DFT results

| formula | system | method | remark | energy relative to the polar orthorhombic Pca2_1 film [meV per formula unit] |
|---|---|---|---|---|
| polar orthorhombic HfO$_2$ (space group 29) with cation-site Be at 3.12% and compensating O vacancies on 1.56% of the O sublattice | epitaxially strained to the (001) plane of the polar phase at 0% biaxial strain, in its own lowest-energy orientation, single Hf$_{31}$BeO$_{63}$ SQS | r²SCAN+rVV10 | not checked against measurements | -0.1 |
| zinc-doped ZrO$_2$, monoclinic P21/c polymorph, 3.12% cation-site substitution, 1.56% of O sites vacant as compensation | epitaxially strained to the (001) plane of the polar phase at +2% biaxial strain, in its own lowest-energy orientation, single Zr$_{31}$ZnO$_{63}$ SQS | GGA-PBEsol | not checked against measurements | -81.2 |
| Sr-doped antipolar orthorhombic Pbca ZrO$_2$ with 6.25% Sr on the cation sites and 3.12% charge-compensating O vacancies on the O sites | epitaxially strained to the (111) plane of the polar phase at 0% biaxial strain, in its own lowest-energy orientation, single Zr$_{30}$Sr$_2$O$_{62}$ SQS | GGA-PBEsol | not checked against measurements | -18.7 |
| tetragonal (P42/nmc) Hf0.5Zr0.5O2 with Sr on 6.25% of the cation sites and compensating vacancies on 3.12% of the O sites | clamped to the polar phase's (111) plane at -2% biaxial strain, in its own lowest orientation, one quasi-random Hf15Zr15Sr2O62 cell | DFT-LDA | the same calculation in r2SCAN+rVV10 missed its lab check; the tetragonal cell is distorted, and is tetragonal only on average | -45.8 |
| ZrO$_2$:Ti (12.5 cat%) in the monoclinic P21/c phase | epitaxially strained to the (111) plane of the polar phase at -2% biaxial strain, in its own lowest-energy orientation, single Zr$_{28}$Ti$_4$O$_{64}$ SQS | HSE06 on r²SCAN+rVV10 geometries | not checked against measurements; the monoclinic phase is strongly distorted | -39.5 |